Computed values

yttrium indium oxide (YInO3) (Pnma), under an applied pressure of 1.5 GPa by DFT (PBEsol) -> lowest q = 0 optical phonon frequency ν_opt (minus sign if imaginary) 11.44 1/cm, average high-frequency dielectric constant 4.652, directionally averaged long-wavelength refractive index 2.157
Sn5GeSi3C (Cm), under an applied pressure of 1 GPa by DFT (PBEsol) -> lowest q = 0 optical phonon frequency ν_opt (minus sign if imaginary) 48.38 1/cm
TiPdNiGa (F-43m) by HSE12s -> lowest q = 0 optical phonon frequency ν_opt (minus sign if imaginary) 80.06 1/cm
W2Ru3Al (P4/mmm) by hybrid DFT (HSE06) -> lowest q = 0 optical phonon frequency ν_opt (minus sign if imaginary) 88.24 1/cm
ZnTe (F-43m), +6.75% shear strain between [001] and [110] by DFT (PBEsol) -> lowest q = 0 optical phonon frequency ν_opt (minus sign if imaginary) 174.6 1/cm
SrCaAsBr (R3m) by DFT (r2SCAN) -> lowest q = 0 optical phonon frequency ν_opt (minus sign if imaginary) 66.28 1/cm, isotropic average of the lattice thermal conductivity tensor at room temperature 1.468 W/m·K, lattice thermal conductivity κ⊥ (normal to c) at room temperature 1.708 W/m·K, lattice thermal conductivity κL along c at room temperature 0.989 W/m·K, κl,avg (300 K, no isotope scattering) 1.480 W/m·K
BaS2O6 (R3), on the lattice of CaS2O6 by r2SCAN+D3(BJ) -> lowest q = 0 optical phonon frequency ν_opt (minus sign if imaginary) 48.20 1/cm
W4S3Se5 (P3m1), -1.2% biaxial strain in the (0001) plane by GFN1-xTB (tight binding) (remark: doubtful: it relaxed to a cell whose proportions differ from the given one's by over 8%) -> lowest q = 0 optical phonon frequency ν_opt (minus sign if imaginary) 16.52 1/cm